With WC, we obtain for PdTa2O6 (P-42_1m, tetragonal) (remark: doubtful: it includes the strain energy of another functional's geometry) an energy relative to the P42/mnm order of 20.46 meV/atom.